Simulation summary

According to GGA-PBEsol, a Hg_{Al} center (site 4 of 5) in InAl₅As₄Sb₂ in P3m1, No. 156 (site fraction 1/20) has a substitution energy of 0.80 eV. According to EV93, scandium telluride (Sc₃Te₄) in C2/m, No. 12 has a density of states within about 0.2 eV of the Fermi level of 0.517 states/eV per atom. At the WC level, lanthanum chromium iron phosphide (LaCrFeP₂) in I4̄m2, No. 119 shows a density of states within about 0.4 eV of the Fermi level of 0.658 states/eV per atom, a spin polarisation near the Fermi level of -13.66 % and a largest spin moment on one atom of 1.621 μB. According to GAM, Zr3ZnP in Cmcm (remark: doubtful: it relaxed to a cell whose proportions differ from the given one's by over 8%) has a density of states within about 0.4 eV of the Fermi level of 0.751 states/eV per atom. At the PBEsol+DMFT level, intermetallic Ru₆NiCu₂Al₅ in P4mm, No. 99 shows a largest lasting moment of a d shell in the paramagnet of 0.315 μB and a largest instantaneous moment of a d shell of 1.522 μB. According to LDA, the (110) face of yttrium scandium nitride (YScN₂) in I4₁/amd, No. 141 (t_film = 16.6 Å) has an ionization energy of 3.41 eV. At the GGA-PBEsol level, Zn substituting for Al (site 2 of 2) in MgAl4O7 in C2/c (1 in 16) shows a net spin moment of the cell of 1 μB and a largest spin moment on one atom of 0.230 μB. According to SevenNet-l3i5 (machine-learned potential), intermetallic MnFePtNi₉ in Amm2, No. 38 has a shear modulus (Hill average) of 74.38 GPa, a Young's modulus (Hill average) of 198.6 GPa, a highest zone-centre vibration of the computed cell of 274.3 cm⁻¹, an energy of mixing from Fe2PtNi9 and Mn2PtNi9 in the Cmmm structure of -0.278 meV/atom, a Poisson's ratio (Hill average) of 0.335 and a longitudinal speed of sound in a polycrystal of 5.430 km/s. At the r²SCAN level, LaIrPd in Imma shows a density of states within about 0.4 eV of the Fermi level of 0.626 states/eV per atom, a shear modulus (Hill average) of 45.35 GPa, a Young's modulus (Hill average) of 123.5 GPa, a Poisson's ratio (Hill average) of 0.362, a longitudinal speed of sound in a polycrystal of 4.091 km/s and a transverse speed of sound in a polycrystal of 1.903 km/s. According to SCAN+rVV10, the (111) face of yttrium aluminum nitride (Y₆Al₂N) in Fm3̄m, No. 225 (t_film = 21.9 Å) (remark: doubtful: it includes the strain energy of another functional's geometry) has a surface energy of 1.20 J/m2. According to LDA, a neutral Al-on-Cu antisite in Ti4CuAl in P4/mmm (24-atom cell, from the pure elements) (remark: doubtful: it includes the strain energy of another functional's geometry) has a formation energy of -0.42 eV. According to GGA-PBEsol, francium cadmium phosphide (FrCdP) in P4/nmm, No. 129 has a volume of 30.0 Å³/atom. At the HISS level, Ba2Ga4PSe7 in C222 (close pair) shows a calculated gap between filled and empty levels of 1.120 eV, a net spin moment of the cell of 2 μB and a largest spin moment on one atom of 0.470 μB. According to HLE17, copper gold fluoride (CuAuF₅) in C2/c, No. 15 has a largest spin moment on one atom of 0.679 μB. According to GGA-PBEsol, a Zrᵢ× center in zirconium antimonide (Zr₅Sb₃) in P6₃/mcm, No. 193 (Zr-rich case, periodic cell with 32 atoms) has a formation energy of 1.19 eV. According to LDA, the (11-20) surface of BaRhO6I in P312 (10.5 Å film) (remark: doubtful: it includes the strain energy of another functional's geometry) has a surface energy of 0.85 J/m2. According to r²SCAN, Si substituting for Al in In3AlAsSb3 in Amm2 (1 in 4) has a lattice constant a of 4.487 Å, a lattice constant b of 9.024 Å, a lattice constant c of 12.70 Å, a mean distance from the doped site to its 4 nearest neighbours of 2.639 Å and a change in volume per atom of 0.480 %. At the PBEsol+SOC level, intermetallic Pu₂Rh₂In in P4/mbm, No. 127 shows a density of states within about 0.2 eV of the Fermi level of 2.434 states/eV per atom, a largest spin moment on one atom of 4.399 μB and a largest orbital moment on one atom, in size of 2.512 μB. According to r2SCAN+SOC, tantalum chromium molybdenum carbide (TaCrMo₄C₄) in P2/m, No. 10 has a net magnetic moment of 0.15 μB/atom. According to SCAN, zirconium selenide (ZrSe) in P4/nmm, No. 129 has a calculated band gap of 0.00 eV. At the r²SCAN level, a Sn_{Co}× center in intermetallic La₃Co₂Sn₇ in P2/m, No. 10 (supercell of 24 atoms) shows a density of states within about 0.4 eV of the Fermi level of 0.465 states/eV per atom. According to LDA, scandium indium telluride (Sc₃In₂Te₆) in C2/m, No. 12 has a density of states within about 0.4 eV of the Fermi level of 0.296 states/eV per atom. At the SOGGA level, a W_{V} center in intermetallic Ta₂VFe₃ in R3̄m, No. 166 (site fraction 1/4) (remark: doubtful: it includes the strain energy of another functional's geometry) shows a substitution energy of 0.74 eV. At the BEEF-vdW level, a Sn_{Ge}× center (site 3 of 3) in SnGe₃Si₁₂ in Cm, No. 8 (supercell size: 48 atoms, reference: pure elements) (remark: doubtful: it includes the strain energy of another functional's geometry) shows a formation energy of 0.67 eV.